{"formula": "α-cristobalite SiO2(101) with a single-silanol density of 4.9 nm⁻²", "case": "band of the bend of OH bonded to Hf and Si (mixed with the Si-O stretch of O bonded to Hf and Si; 2 modes per cell) at the reacting site after the step O-HfCl3* + MeNH2 → O-HfCl2(NHMe)* + HCl (earlier: HfCl4 binds at O-H and loses Cl as HCl), cell covering 1.6 square nanometres", "xc": "r2SCAN+rVV10", "remark": "such values missed their lab check in r2SCAN+rVV10; the product may have lower forms", "harmonic wavenumber (intensity-weighted mean) [cm-1]": 1035, "harmonic wavenumber with D in place of H [cm-1]": 982}
{"formula": "hydroxylated monoclinic HfO2(-111), with 2.3 terminal OH and 2.3 bridging OH per nm²", "case": "band of the antisymmetric Si-Cl stretch of Cl bonded to Si (2 modes per cell) at the reacting site after the step O-H* + Si2Cl6 → O-Si(SiCl3)Cl2* + HCl (SiCl3 = trichlorosilyl), 1.3 nm² cell", "xc": "DFT (PBEsol)", "remark": "such values missed their lab check in r2SCAN+rVV10; the product may have lower forms", "harmonic wavenumber (intensity-weighted mean) [cm-1]": 561}